Calculated properties

| Crystal | Symmetry | Case | Method | Remark | Result |
|---|---|---|---|---|---|
| TiSrSiO5 | C2/c | F-on-O substitution, site multiplicity 4, Wyckoff letter e, coordinates 0 0.06 0.25 | r²SCAN with HSE06 band edges | further charges may be stable; Its formation energy is below zero at every Fermi level, so either the crystal takes up this defect in bulk, or a competing phase that would limit it isn't listed | unpaired electrons (charge +1) 0.00; unpaired electrons (charge 0) 1 |
| calcium gallate | Pna21 | Ca-on-Ga antisite defect, at (0.15, 0.24, 0.35) on Wyckoff site 4a, growth optimized to form this defect | r²SCAN with HSE06 band edges | - | formation energy with Fermi level at valence band top (charge +3) -0.37 eV; formation energy with Fermi level at valence band top (charge +2) 0.57 eV; formation energy with Fermi level at valence band top (charge 0) 2.49 eV; formation energy with Fermi level at valence band top (charge -1) 4.31 eV |